DFT results

## C10H6BrN3S [P-1]
r²SCAN+rVV10 shifted to the HSE06 gap results
zero-frequency electronic refractive index: 1.94
high-frequency dielectric constant: 3.76
index of refraction at 589 nm: 2.04
birefringence Δn at long wavelengths: 0.656
optical anisotropy Δn (589 nm): 0.806
νd: 11

## LaSe2Tl [P63/mmc]
r²SCAN+rVV10 shifted to the HSE06 gap results
zero-frequency electronic refractive index: 2.65
high-frequency dielectric constant: 7.00
index of refraction at 589 nm: 2.88
birefringence Δn at long wavelengths: 0.024
optical anisotropy Δn (589 nm): 0.031
optical absorption edge at 1 μm⁻¹ (direct transitions only): 3.08 eV

## Pa2MoO6 [I4/mmm]
r²SCAN shifted to the HSE06 gap results
zero-frequency electronic refractive index: 3.91
high-frequency dielectric constant: 15.3
index of refraction at 589 nm: 1.81
birefringence Δn at long wavelengths: 0.957
optical anisotropy Δn (589 nm): 0.778
optical absorption edge at 1 μm⁻¹ (direct transitions only): 0.74 eV

## BiBr2LaO2 [P4mm]
r²SCAN+rVV10 shifted to the HSE06 gap results
zero-frequency electronic refractive index: 2.29
high-frequency dielectric constant: 5.23
index of refraction at 589 nm: 2.38
birefringence Δn at long wavelengths: 0.115
optical anisotropy Δn (589 nm): 0.129
νd: 19

## Au3Cu4O12Y [Im-3]
r²SCAN shifted to the HSE06 gap results
zero-frequency electronic refractive index: 3.41
high-frequency dielectric constant: 11.6
index of refraction at 589 nm: 5.30
optical absorption edge at 1 μm⁻¹ (direct transitions only): 2.15 eV
computed onset–gap separation (E_onset − E_gap): 0.20 eV
optical absorption edge at 10 μm⁻¹ (direct transitions only): 2.21 eV

## AuMgO6Se2 [C2/m]
r²SCAN shifted to the HSE06 gap results
zero-frequency electronic refractive index: 2.04
high-frequency dielectric constant: 4.16
index of refraction at 589 nm: 2.47
birefringence Δn at long wavelengths: 0.446
optical anisotropy Δn (589 nm): 1.270
optical absorption edge at 1 μm⁻¹ (direct transitions only): 2.34 eV

## AgLiO4Pu [Imma]
r²SCAN shifted to the HSE06 gap results
zero-frequency electronic refractive index: 2.47
high-frequency dielectric constant: 6.08
birefringence Δn at long wavelengths: 0.466
optical anisotropy Δn (589 nm): 0.739
optical absorption edge at 1 μm⁻¹ (direct transitions only): 1.84 eV
computed onset–gap separation (E_onset − E_gap): 0.05 eV

## RbCoAlCl6 [C2]
r²SCAN+U+rVV10 shifted to the HSE06 gap results
zero-frequency electronic refractive index: 1.68
high-frequency dielectric constant: 2.81
index of refraction at 589 nm: 1.70
birefringence Δn at long wavelengths: 0.017
optical anisotropy Δn (589 nm): 0.019
νd: 45

## NaInCr2O8·2H2O [C2/m]
r²SCAN shifted to the HSE06 gap results
zero-frequency electronic refractive index: 1.94
high-frequency dielectric constant: 3.76
index of refraction at 589 nm: 2.01
birefringence Δn at long wavelengths: 0.103
optical anisotropy Δn (589 nm): 0.113
νd: 18

## C7H14MnO12 [P-1]
r²SCAN+U+rVV10 shifted to the HSE06 gap results
zero-frequency electronic refractive index: 1.66
high-frequency dielectric constant: 2.76
index of refraction at 589 nm: 1.70
birefringence Δn at long wavelengths: 0.363
optical anisotropy Δn (589 nm): 0.421
νd: 19

## Cl6Fr2ScTl [Fm-3m]
r²SCAN+rVV10 shifted to the HSE06 gap results
zero-frequency electronic refractive index: 1.79
high-frequency dielectric constant: 3.21
index of refraction at 589 nm: 1.83
νd: 29
optical absorption edge at 1 μm⁻¹ (direct transitions only): 4.76 eV
computed onset–gap separation (E_onset − E_gap): 0.20 eV

## ordered Ba3As1.5P0.5 [P21/c]
r²SCAN+rVV10 shifted to the HSE06 gap results
zero-frequency electronic refractive index: 2.75
high-frequency dielectric constant: 7.55
index of refraction at 589 nm: 3.58
birefringence Δn at long wavelengths: 0.077
optical anisotropy Δn (589 nm): 0.304
optical absorption edge at 1 μm⁻¹ (direct transitions only): 1.62 eV

## MnO8Sr4Ta [Cmmm]
r²SCAN+U shifted to the HSE06 gap results
zero-frequency electronic refractive index: 1.96
high-frequency dielectric constant: 3.83
index of refraction at 589 nm: 2.01
birefringence Δn at long wavelengths: 0.046
optical anisotropy Δn (589 nm): 0.034
optical absorption edge at 1 μm⁻¹ (direct transitions only): 3.00 eV

## ordered Ga0.875Al0.125P [F-43m]
r²SCAN shifted to the HSE06 gap results
zero-frequency electronic refractive index: 2.95
high-frequency dielectric constant: 8.71
index of refraction at 589 nm: 3.22
optical absorption edge at 1 μm⁻¹ (direct transitions only): 2.76 eV
computed onset–gap separation (E_onset − E_gap): 0.49 eV
optical absorption edge at 10 μm⁻¹ (direct transitions only): 3.54 eV

## Rb2K2PuO6 [C2/m]
r²SCAN shifted to the HSE06 gap + spin-orbit coupling results
zero-frequency electronic refractive index: 1.82
high-frequency dielectric constant: 3.30
index of refraction at 589 nm: 1.90
birefringence Δn at long wavelengths: 0.035
optical anisotropy Δn (589 nm): 0.058
optical absorption edge at 1 μm⁻¹ (direct transitions only): 2.36 eV

## CuLuS2SeSr [Cmcm]
r²SCAN shifted to the HSE06 gap results
zero-frequency electronic refractive index: 2.45
high-frequency dielectric constant: 5.98
index of refraction at 589 nm: 2.59
birefringence Δn at long wavelengths: 0.078
optical anisotropy Δn (589 nm): 0.098
optical absorption edge at 1 μm⁻¹ (direct transitions only): 2.96 eV

## Na3S6Sr2Ta [C2/m]
r²SCAN shifted to the HSE06 gap results
zero-frequency electronic refractive index: 2.32
high-frequency dielectric constant: 5.41
index of refraction at 589 nm: 2.57
birefringence Δn at long wavelengths: 0.061
optical anisotropy Δn (589 nm): 0.090
optical absorption edge at 1 μm⁻¹ (direct transitions only): 2.77 eV

## O6PoPtRa [P312]
r²SCAN shifted to the HSE06 gap results
zero-frequency electronic refractive index: 2.24
high-frequency dielectric constant: 5.03
index of refraction at 589 nm: 2.48
birefringence Δn at long wavelengths: 0.302
optical anisotropy Δn (589 nm): 0.522
optical absorption edge at 1 μm⁻¹ (direct transitions only): 2.67 eV

## As2Cl4F6 [P4/n]
r²SCAN+rVV10 shifted to the HSE06 gap results
zero-frequency electronic refractive index: 1.65
high-frequency dielectric constant: 2.71
index of refraction at 589 nm: 1.67
birefringence Δn at long wavelengths: 0.009
optical anisotropy Δn (589 nm): 0.009
νd: 41

## Fr2LiF3 [C2/m]
r²SCAN shifted to the HSE06 gap results
zero-frequency electronic refractive index: 1.57
high-frequency dielectric constant: 2.45
index of refraction at 589 nm: 1.58
birefringence Δn at long wavelengths: 0.011
optical anisotropy Δn (589 nm): 0.011
νd: 74

## BBiO5Ti [C2/c]
r²SCAN shifted to the HSE06 gap results
zero-frequency electronic refractive index: 2.36
high-frequency dielectric constant: 5.58
index of refraction at 589 nm: 2.47
birefringence Δn at long wavelengths: 0.062
optical anisotropy Δn (589 nm): 0.065
νd: 16

## Ag2O10P2U [C2/m]
r²SCAN shifted to the HSE06 gap results
zero-frequency electronic refractive index: 2.06
high-frequency dielectric constant: 4.24
index of refraction at 589 nm: 2.61
birefringence Δn at long wavelengths: 0.375
optical anisotropy Δn (589 nm): 0.992
optical absorption edge at 1 μm⁻¹ (direct transitions only): 2.30 eV

## TlBiP2S6 [P21]
r²SCAN shifted to the HSE06 gap + spin-orbit coupling results
zero-frequency electronic refractive index: 2.72
high-frequency dielectric constant: 7.40
index of refraction at 589 nm: 3.19
birefringence Δn at long wavelengths: 0.153
optical anisotropy Δn (589 nm): 0.279
optical absorption edge at 1 μm⁻¹ (direct transitions only): 2.13 eV

## C7H14ClN10O6Pr [P-1]
r²SCAN+rVV10 shifted to the HSE06 gap results
zero-frequency electronic refractive index: 1.70
high-frequency dielectric constant: 2.89
index of refraction at 589 nm: 1.72
birefringence Δn at long wavelengths: 0.198
optical anisotropy Δn (589 nm): 0.213
νd: 43

## C8H10BrN3O2 [Cc]
r²SCAN+rVV10 shifted to the HSE06 gap results
zero-frequency electronic refractive index: 1.79
high-frequency dielectric constant: 3.22
index of refraction at 589 nm: 1.85
birefringence Δn at long wavelengths: 0.242
optical anisotropy Δn (589 nm): 0.260
νd: 17

## Cl8O2Se2Sn [C2/c]
r²SCAN+rVV10 shifted to the HSE06 gap results
zero-frequency electronic refractive index: 1.90
high-frequency dielectric constant: 3.60
index of refraction at 589 nm: 1.95
birefringence Δn at long wavelengths: 0.123
optical anisotropy Δn (589 nm): 0.143
νd: 21

## C18H14Cl2N2Pd [C2/c]
r²SCAN+rVV10 shifted to the HSE06 gap results
zero-frequency electronic refractive index: 1.91
high-frequency dielectric constant: 3.66
index of refraction at 589 nm: 1.98
birefringence Δn at long wavelengths: 0.306
optical anisotropy Δn (589 nm): 0.345
νd: 17

## CmSb3O9 [Cmcm]
r²SCAN shifted to the HSE06 gap results
zero-frequency electronic refractive index: 1.94
high-frequency dielectric constant: 3.78
index of refraction at 589 nm: 1.98
birefringence Δn at long wavelengths: 0.085
optical anisotropy Δn (589 nm): 0.088
νd: 35

## Ag2Cr2NiS6 [C2/m]
r²SCAN shifted to the HSE06 gap results
zero-frequency electronic refractive index: 3.19
high-frequency dielectric constant: 10.2
index of refraction at 589 nm: 3.73
birefringence Δn at long wavelengths: 0.363
optical anisotropy Δn (589 nm): 0.996
optical absorption edge at 1 μm⁻¹ (direct transitions only): 1.36 eV

## AlPSeZn [R3m]
r²SCAN shifted to the HSE06 gap results
zero-frequency electronic refractive index: 2.57
high-frequency dielectric constant: 6.60
index of refraction at 589 nm: 2.72
birefringence Δn at long wavelengths: 0.035
optical anisotropy Δn (589 nm): 0.041
νd: 14

## Mg2NaO10V3 [P-1]
r²SCAN shifted to the HSE06 gap results
zero-frequency electronic refractive index: 1.96
high-frequency dielectric constant: 3.84
index of refraction at 589 nm: 2.01
birefringence Δn at long wavelengths: 0.126
optical anisotropy Δn (589 nm): 0.135
νd: 24

## SrNF [C2/m]
r²SCAN shifted to the HSE06 gap results
zero-frequency electronic refractive index: 2.07
high-frequency dielectric constant: 4.31
index of refraction at 589 nm: 2.64
birefringence Δn at long wavelengths: 0.775
optical anisotropy Δn (589 nm): 1.699
optical absorption edge at 1 μm⁻¹ (direct transitions only): 2.35 eV